PBEsol predicts that a neutral Ti monovacancy (V_{Ti}) in TiGa3 [#221] (32-atom cell, Ga-rich) (remark: doubtful) has a formation energy of -0.70 eV. MACE-MPA-0 (machine-learned potential) gives LaH3O3 [#176] a volume of 10.4 Å³/atom. r2SCAN predicts that the (110) surface of Si2N2O [Cmc21] (4.7 Å film) has an ionization potential of 6.99 eV. AM05 gives a (11-20) slab of Li2TaNbO6 [#148] (7.7 Å film) (remark: doubtful: it includes the strain energy of another functional's geometry) a surface energy of 1.19 J/m2.